Computed values

When the reaction BH2OC(CH3)(CHC(CH3)(O))* → acac* + BH2* on Cu(111) (acac: acetylacetonate) is calculated with rev-vdW-DF2 (remark: this method missed its lab check), the transition-state energy relative to the adsorbed reactant is 0.99 eV and the transition-state energy relative to the gas-phase reactant is 0.86 eV. When the reaction cyclo[CH2CH2CH2CHCH]* → cyclo[CH2CH2CHCHCH]* + H* on Al/Ir-terminated IrAl(110) is calculated with optB88-vdW//rev-vdW-DF2 (remark: the same calculation in rev-vdW-DF2 missed its lab check), the transition-state energy relative to the adsorbed reactant is 0.92 eV and the transition-state energy relative to the gas-phase reactant is -0.40 eV. We ran rev-vdW-DF2 on the dissociation of adsorbed SiH4 into adsorbed SiH3 and H on Si-precovered Ru(0001) (11.8 Si atoms per nm²) (periodic surface cell of 1.02 square nanometres) (remark: this method missed its lab check on clean surfaces' barriers; an adsorbed state may be short-lived; the layer has a lower arrangement that the search missed) and found that its transition-state energy relative to the adsorbed reactant is 0.25 eV. We ran optB88-vdW//rev-vdW-DF2 on the reaction Al(CH3)3* → Al(CH3)2* + CH3* on Al/Sc-terminated Al3Sc(111) precovered with 8.6 Cl per nm² (periodic surface cell of 1.16 square nanometres) (remark: the same calculation in rev-vdW-DF2 missed its lab check on clean surfaces' barriers) and found that its transition-state energy relative to the adsorbed reactant is 1.18 eV and its transition-state energy relative to the gas-phase reactant is 0.50 eV. When the reaction CH3C(CH)O* → CH3C(C)O* + H* on Rh(111) is calculated with r2SCAN+rVV10//rev-vdW-DF2 (remark: the same calculation in rev-vdW-DF2 missed its lab check; the slab's lower magnetic state isn't used), the transition-state energy relative to the adsorbed reactant is 0.53 eV. We ran RPBE//rev-vdW-DF2 on the reaction AlH(Me-amd)* → AlH* + Me-amd* on Ir(111) (Me-amd: N,N'-dimethylacetamidinate) (remark: a bond is so stretched that an adsorbate may be little more than its pieces) and found that its transition-state energy relative to the adsorbed reactant is 1.53 eV. When Ta(NH)I(ads) → Ta(NH)(ads) + I(ads) on ε-TaN(10-11) (N termination) is calculated with rev-vdW-DF2 (remark: this method missed its lab check), the transition-state energy relative to the adsorbed reactant is 0.24 eV. We ran r2SCAN+rVV10//rev-vdW-DF2 on the elementary step Ti(cyclo-CCHCHCHCHCH)(C6H6)* → Ti(C6H6)* + cyclo-CCHCHCHCHCH* on TiN(100) (N/Ti-terminated) (remark: the same calculation in rev-vdW-DF2 missed its lab check) and found that its transition-state energy relative to the adsorbed reactant is 1.32 eV. We ran rev-vdW-DF2 on the elementary step Al(C2H5)F2* → Al(C2H5)F* + F* at the Al/Co-terminated (110) surface of CoAl (remark: this method missed its lab check) and found that its transition-state energy relative to the adsorbed reactant is 0.59 eV and its transition-state energy relative to the gas-phase reactant is -1.17 eV. When the elementary step SiHF* → SiH* + F* at the Co/Si-terminated (100) surface of CoSi is calculated with rev-vdW-DF2 (remark: this method missed its lab check), the transition-state energy relative to the adsorbed reactant is 0.58 eV. When the dissociation of adsorbed MoBr4 into adsorbed MoBr3 and Br on Mo/N-terminated β-Mo2N(001) is calculated with r2SCAN+rVV10//rev-vdW-DF2 (remark: the same calculation in rev-vdW-DF2 missed its lab check; may include the slab's own magnetism; it probably has a faster way to split; a reactant or product has no intact minimum), the transition-state energy relative to the adsorbed reactant is 0.79 eV. When the reaction cyclo[CH2CH2CH2CH2CH2CH2CH2CH2]* → cyclo[CH2CH2CH2CH2CH2CH2CH2CH]* + H* on Si-terminated PtSi(011) (axes b < a < c) is calculated with r2SCAN+rVV10//rev-vdW-DF2 (remark: the same calculation in rev-vdW-DF2 missed its lab check), the transition-state energy relative to the adsorbed reactant is 1.09 eV and the transition-state energy relative to the gas-phase reactant is 0.43 eV. We ran r2SCAN+rVV10//rev-vdW-DF2 on the dissociation step *CH3OH → *CH3 + *OH on F/Mo(110) with 10.7 F atoms per nm² already on the surface (periodic surface cell of 1.12 square nanometres) (remark: the same calculation in rev-vdW-DF2 missed its lab check on clean surfaces' barriers; the layer rearranges into a lower form than its reference; the layer has a lower arrangement that the search missed; counts from the reactant's rearranged layer; the top may be too high, as its layer is in a higher form than the reactant's) and found that its transition-state energy relative to the adsorbed reactant is 1.07 eV. When the elementary step CH3C(C)CH2* → CH3C(C)CH* + H* at the Al/Ni-terminated (110) surface of NiAl is calculated with rev-vdW-DF2 (remark: this method missed its lab check), the transition-state energy relative to the adsorbed reactant is 1.07 eV. We ran RPBE//rev-vdW-DF2 on the bond scission of adsorbed C2H5 that gives C2H4* and H* on platinum (111) and found that its transition-state energy relative to the adsorbed reactant is 0.82 eV. We ran RPBE//rev-vdW-DF2 on the elementary step CHNH2* → CHNH* + H* at the Co/Si-terminated (110) surface of CoSi2 and found that its transition-state energy relative to the adsorbed reactant is 1.05 eV. We ran optB88-vdW//rev-vdW-DF2 on the reaction CH3NHCH2(a) → CH3NHCH(a) + H(a) on δ-Ni2Si(100), Ni termination, b < a < c axis convention (remark: the same calculation in rev-vdW-DF2 missed its lab check) and found that its transition-state energy relative to the adsorbed reactant is 0.84 eV. When Ni(CH3N(CH3)CH2C(CH3)O)* → Ni* + CH3N(CH3)CH2C(CH3)O* on the Si-terminated NiSi2(111) surface is calculated with rev-vdW-DF2 (remark: this method missed its lab check; the surface itself rearranges; an earlier saddle may be higher), the transition-state energy relative to the adsorbed reactant is 0.62 eV. We ran optB88-vdW//rev-vdW-DF2 on CH3NH2* dissociation into CH3* and NH2* on W(110) (remark: the same calculation in rev-vdW-DF2 missed its lab check; only an estimate, as no saddle converged) and found that its transition-state energy relative to the adsorbed reactant is 1.23 eV and its transition-state energy relative to the gas-phase reactant is -0.17 eV. When *SiBr3Cl → *SiBr2Cl + *Br on C54-TiSi2(111) (Si-terminated) is calculated with optB88-vdW//rev-vdW-DF2 (remark: the same calculation in rev-vdW-DF2 missed its lab check), the transition-state energy relative to the adsorbed reactant is 0.41 eV and the transition-state energy relative to the gas-phase reactant is -0.18 eV. We ran optB88-vdW//rev-vdW-DF2 on the elementary step cyclo[CH(SiI)CHCHCHCH]* → cyclo[CH(Si)CHCHCHCH]* + I* over Si-terminated MoSi2(112) (tetragonal phase) (remark: the same calculation in rev-vdW-DF2 missed its lab check; close to its periodic image, so may depend on the cell's size; the saddle is mainly another motion than the bond's breaking) and found that its transition-state energy relative to the adsorbed reactant is 0.59 eV. When the reaction Ru(acac)(CO)2* → Ru(acac)(CO)* + CO* on Ru/Si-terminated CsCl-type RuSi(110) (acac: acetylacetonate) is calculated with optB88-vdW//rev-vdW-DF2 (remark: the same calculation in rev-vdW-DF2 missed its lab check), the transition-state energy relative to the adsorbed reactant is 0.47 eV. We ran RPBE//rev-vdW-DF2 on the surface reaction Rh(CH2CHCH2)(CH2CHCH)(a) → Rh(CH2CHCH2)(a) + CH2CHCH(a) on Si-terminated MnP-structured RhSi(011) (axes b < a < c) (remark: the saddle has no imaginary mode on a rigid slab; the barrier may be too low, as DFT didn't follow the whole path) and found that its transition-state energy relative to the adsorbed reactant is 0.19 eV. When splitting of SiFCH3* into CH3* + SiF* on the mixed nickel/silicon-terminated NiSi(111) surface is calculated with rev-vdW-DF2 (remark: this method missed its lab check), the transition-state energy relative to the adsorbed reactant is 0.94 eV. We ran rev-vdW-DF2 on the bond scission of adsorbed CH3CH(CH)OH that gives CH3CH(C)OH* and H* on cobalt (0001) (remark: this method missed its lab check) and found that its transition-state energy relative to the adsorbed reactant is 0.23 eV. When dissociation of adsorbed SiBr3Cl into SiBr3* and Cl* on Si-terminated TaSi2(10-12) is calculated with RPBE//rev-vdW-DF2 (remark: only an estimate, as no saddle converged; the reactant is unbound in this method, so this means little), the transition-state energy relative to the adsorbed reactant is 1.00 eV. We ran r2SCAN+rVV10//rev-vdW-DF2 on the reaction cyclo[CH(SiCl3)CHCHCHCH]* → cyclo[CH(SiCl2)CHCHCHCH]* + Cl* on Sc/Si-terminated ScSi(010) (axes c < a < b) (remark: the same calculation in rev-vdW-DF2 missed its lab check) and found that its transition-state energy relative to the adsorbed reactant is 0.21 eV and its transition-state energy relative to the gas-phase reactant is -1.65 eV. When the reaction Hf(NH3)CpCl2* → Hf(NH3)CpCl* + Cl* on Hf/N-terminated HfN(100) is calculated with optB88-vdW//rev-vdW-DF2 (remark: the same calculation in rev-vdW-DF2 missed its lab check; the program warned about an electronic state), the transition-state energy relative to the adsorbed reactant is 0.42 eV. When dissociation of adsorbed SiBrI2 into SiBrI* and I* on Si-terminated Mo3Si(110) is calculated with rev-vdW-DF2 (remark: this method missed its lab check), the transition-state energy relative to the adsorbed reactant is 0.18 eV. We ran rev-vdW-DF2 on the reaction (Cp)* → cyclo[CCHCHCHCH]* + H* on Si-terminated TiSi(210) (axes b < c < a) (remark: this method missed its lab check) and found that its transition-state energy relative to the adsorbed reactant is 1.41 eV.